First-principles data

Crystal  Theory  ΔE$_v$ (film relative to the substrate) [eV]  ΔE$_c$ (film relative to the substrate) [eV]
AuBr (001) on a NaF (100) substrate, lattice match 2  r²SCAN+rVV10 with HSE06 band edges  2.86  -3.47